* amorphous Ga-Zn-O with Ga:Zn = 5:1, Ga atom (bonded to 5 O; to 4 O without the defect; 3.61 Å from the defect) at interstitial H (charge +1; as a hydroxyl; nearest metals Ga at 2.3 Å, Ga at 2.4 Å, Ga at 2.7 Å, Ga at 2.9 Å and Ga at 3.1 Å): r2SCAN (remark: such values missed their lab check; a learned potential made the glass) quadrupole coupling C_Q of ⁷¹Ga -17.1 MHz, field-gradient asymmetry η 0.65
* amorphous In-Ga-O with In:Ga = 1:5, Ga atom (bonded to 5 O; 3.89 Å from the defect) at interstitial H (charge -1; as H on metal; nearest metals In at 1.8 Å, In at 2.0 Å, Ga at 2.8 Å, Ga at 2.8 Å and In at 3.2 Å): HSE06 on r2SCAN geometries (remark: such values missed their lab check; a learned potential made the glass; usually not the lowest form at this charge; includes a lasting rearrangement of the glass) quadrupole coupling C_Q of ⁷¹Ga 25.3 MHz
* amorphous In-Ga-Zn oxide (In:Ga:Zn = 1:4:1), Ga atom (bonded to 4 O at 1.78 to 1.86 Å), defect-free, quenched sample 7: LAK on r2SCAN geometries (remark: such values missed their lab check; a learned potential made the glass) quadrupole coupling C_Q of ⁷¹Ga 20.7 MHz